| Crystal | Space group | Case | Functional | Remark | Result |
|---|---|---|---|---|---|
| corundum (aluminium oxide) | - | complex formed by a Ga dopant on an Al site and a Mg dopant on an Al site (Ga_Al–Mg_Al), net charge +1, spin quantum number 1, approx. C1 local symmetry | HSE06 | - | net unpaired spin on all aluminum atoms combined -0.04 electrons; net unpaired spin on all gallium atoms combined 0.00 electrons; net unpaired spin on all magnesium atoms combined 0.00 electrons; net unpaired spin on all oxygen atoms combined 2.04 electrons |
| α-cristobalite SiO2(101) with 4.9 NH2 per nm² | - | etch step (*O)SiF3 + HF(g) + NH3(g) → *OH + NH3(g) + SiF4(g) (HF breaking the last Si-O back bond, with NH3 as the proton's relay; once the site has reacted with 2 HF), cell area 1.63 nm² | HSE06-D3(BJ)//r2SCAN+rVV10 | r2SCAN+rVV10 missed its lab check on barriers; the surface is metastable, as it has a lower form | activation energy relative to an intermediate 0.71 eV; transition-state energy relative to the separated reactants -0.72 eV; activation barrier in the backward direction from an intermediate 0.69 eV |
| reaction Ru(EtCp)2* + H* → Ru(EtCp)* + EtCpH* on Al-terminated RuAl(100) precovered with 13.6 H per nm² | - | 1.61 nm² cell, EtCpH: 1-ethylcyclopentadiene | RPBE//rev-vdW-DF2 | only an estimate, as no saddle converged; it binds differently on the clean surface; the clean surface's cell may differ in width; the clean surface's value is doubtful | change in apparent activation energy relative to the clean surface, both measured from the gas phase -1.10 eV |
| amorphous In-Ga-O with In:Ga = 2:1 | - | O atom (bonded to 1 In and 2 Ga; 3.09 Å from the defect) at an O vacancy (charge +2; the missing O was bonded to 1 In and 2 Ga; nearest metals Ga at 2.1 Å, In at 2.2 Å, Ga at 2.6 Å, Ga at 2.8 Å and In at 3.6 Å) | r2SCAN | not checked against measurements; a learned potential made the glass; includes a lasting rearrangement of the glass; without the cell's charged background, about 0.2 eV higher per unit of positive charge; with the core hole its sign may differ | O 1s XPS binding energy shift (initial-state approximation) referenced to the mean of all O sites in the defect-free film -0.22 eV; initial-state O 1s core-level shift (CLS) from the same atom's binding energy in the pristine structure 0.34 eV |
| F-decorated V_N near the interface between Si3N4 and the polar GaN surfaces | - | interface 1 between GaN (Ga face, (0001)) and amorphous Si3N4, 1.2 Å into the Si3N4 | HSE06 | one site in one model | spin-only total magnetic moment of the supercell, charge state +2 0.00 Bohr magnetons; nearest-neighbour distance of the F atom (F–Si), q = +2 1.676 Å; partial charge of the fluorine atom from intrinsic atomic orbitals, charge state +2 -0.47 e |
| clean (111) surface of platinum | - | O atom (bonded to Mo, and to Pt of the surface) of intact adsorbed MoO2Cl2, surface concentration Γ = 0.94 nm⁻² | PBEsol ΔSCF on r2SCAN+rVV10 geometries | not checked against measurements; partly dissociated, with a bond stretched by over 18% | O 1s binding energy shift relative to O bonded to Mo in gas-phase MoO2Cl2 (work function of the adsorbate-free surface added) -2.63 eV |
| uncovered (100) face of Si0.5Ge0.5, reconstructed into asymmetric dimers with primitive (2×2) periodicity | - | C atom (in C4H12NSi; bonded to 3 H and N; one of 2 alike) of reacted SiMe2(NMe2)2 (split into C4H12NSi (on Ge and Si) and C2H6N (on Si)), surface concentration Γ = 0.82 nm⁻² | PBEsol ΔSCF on r2SCAN+rVV10 geometries | not checked against measurements; one random arrangement of the alloy; other products may be lower | C 1s CLS (ref.: C bonded to 3 H and 1 N in BDMADMS gas) -0.22 eV |
| amorphous Si3N4 surface terminated with 4.3 NH2 and 4.3 NH per nm² | - | etch step (*N)3SiF + HCl(g) → (*N)2SiClF + *NH (HCl breaking the Si-N back bond), fourfold-coordinated Si, initially 1.61 Å from F and 1.74/1.74/1.75 Å from its N neighbors, 1.74 Å bond dissociates, 1.16 nm² simulation cell | HSE06-D3(BJ)//r2SCAN+rVV10 with a CCSD(T) cluster correction | not checked against measurements; a proton is already shared or passed in the adsorbed state; one patch of a glass that a learned potential made; one site of one small amorphous model; the surface is metastable, as it has a lower form | adsorption energy of the pre-reaction complex (negative if exothermic) -0.92 eV |
| gaseous SbMe2(NiPr2) | - | name: (diisopropylamido)dimethylantimony | ωB97M-V without VV10//ωB97X-D3(BJ) | - | μ_tot 0.54 D |
| 4H-SiC | P63mc | C on Si's site next to Mg on Si's site, on the quasi-cubic site of Si and the quasi-cubic site of Si, net spin 1 μB at charge -1 and 0 μB at charge -2 | HSE06 | from an extrapolated curve; such barriers missed their lab check, and real ones can be far lower | Eb,p (classical, CC diagram, q = -2 before capture) 0.98 eV |
| O vacancy near the SiO2/Si0.75Ge0.25(001) interface, with Si0.75Ge0.25 strained to Si | - | 2.0 Å into the amorphous SiO2 from interface 1, total charge 0, reaction: Si-Si + NH3 → Si-NH2 + H-Si | HISS | one path at one site in one model; an end point may not be fully relaxed; the path dips below its end; not checked against measurements | ΔEFS vs. neutral site + NH3(g) -0.13 eV |
| GaN(0001), with three Cl for every four top Ga atoms | - | one impact of a neutral 15 eV Ar atom, incident along the normal, on a line that passes 1.42 Å from Cl 1.8 Å above the top and 0.16 Å from Ga 0.1 Å below the top, slab at 0 K, at the moment of the greatest force on the projectile | r2SCAN | not checked against measurements; one trajectory, not a mean | potential energy relative to the slab at rest and the projectile at infinity 4.94 eV |
| 2H-MoTe2 | P63/mmc | Br on Te's site | HSE06 | this method missed its lab check | maximum stable charge state 1 e; lowest value of q among the stable charge states -1 e |
| interstitial O near the interface of amorphous Al2O3 on amorphous In3GaZn2O8 | - | 2.9 Å into the amorphous Al2O3 from interface 2, bonded to 2 Al + 1 In at charge +2, bonded to 2 Al + 1 Zn at charge -2, Fermi level at the VBM of amorphous In3GaZn2O8, against O2 molecules | HSE06 | one site in one model; its depth differs with its charge; not checked against measurements | ΔHf (q = -1) 3.21 eV |
| subsurface O interstitial at the Si-terminated ZrSi2(021) surface | - | axes c < a < b, the most weakly bound atom of an adsorbed layer of 9.8 O atoms/nm² (6 per cell), with the others left on the surface, most stable site 2.58 to 5.16 Å deep | rev-vdW-DF2 | - | O vibrational frequency (lowest of three modes, frozen lattice) 219 cm-1; intermediate frequency among the three frozen-host vibrational modes of the oxygen atom 455 cm-1; vibrational wavenumber of O in the frozen host (highest of its three modes) 709 cm-1 |
| OSG (SiCOH) with a Si-CH2-Si to Si-O-Si ratio of 1:3 (Si32C16O48H32 cell) | - | reaction Si-O + H2S → Si-SH + H-O of one molecule with one Si-O bond, one representative site, d(Si–O) = 1.63 Å, ∠Si–O–Si = 144°, attacked Si bound to 4 O, leaving O to 2 Si | r2SCAN+rVV10 | not checked against measurements; the glass is a bond-switching model | pre-reactive complex energy relative to the separated reactants (free molecule and empty glass) -0.48 eV |